DFT results

HSE06 on r²SCAN geometries predicts that an O atom (bonded to 2 In and 1 Zn at 1.91 to 2.07 Å) in amorphous InGaZnO4 with a low mass density of 4.75 g cm⁻³ (defect-free, quenched sample 4) (remark: such values missed their lab check; a learned potential made the glass; the sign means little, as η is near 1) has a quadrupole coupling C_Q of ¹⁷O of 5.92 MHz.